{"formula": "tantalum-doped rutile GeO2 (P42/mnm), 6.25% Ge-site substitution, 2.2×10²¹ cm⁻³", "case": "periodic array of neutral dopants, at the undoped r2SCAN lattice, no spin-orbit coupling", "xc": "TASK on r²SCAN geometries", "remark": "not checked against measurements", "calculated mean energy of the majority-spin Ta d level in the gap (above the valence band edge) [eV]": 3.43, "calculated bottom of the majority-spin Ta d level in the gap (above the valence band edge) [eV]": 3.32, "calculated top of the majority-spin Ta d level in the gap (above the valence band edge) [eV]": 3.51, "filling of the majority-spin Ta d level in the gap [%]": 100, "share on Ta of the majority-spin Ta d level in the gap [%]": 77}